First-principles data

1L-BiOCl supported on Ta(100)
functional: r2SCAN+rVV10 with HSE06 band edges
remark: this method failed a lab check: a barrier's change between two contacts, against spectra
Φ$_{Bn}$: -0.751 eV

VNi$_3$/α-Ga$_2$O$_3$(0001) contact
functional: r2SCAN with HSE06 band edges
remark: this method failed its lab check
Φ$_{Bn}$: 0.81 eV